Calculated properties

Within SCAN, silicon carbide (SiC) in No. 194 (remark: doubtful: it includes the strain energy of another functional's geometry) is found to have an E − E(R3m) of 846.5 meV/atom.